Task: estimate the r2SCAN on r2SCAN+rVV10 geometries result for a surface Ge atom (bonded to H and 3 Ge; 0.4 Å below the adsorbate-free surface's top heavy atom) beside reacted HI (split into I (on Ge) and H (on Ge)) on clean Ge(100)-p(2×2) with buckled dimers (areal coverage of 0.78 per square nanometer) (remark: other products may be lower).
Answer: net Bader charge of the germanium atom in the ground state 0.33 e and Bader charge on core-ionised Ge, counting the hole's positive charge 0.02 e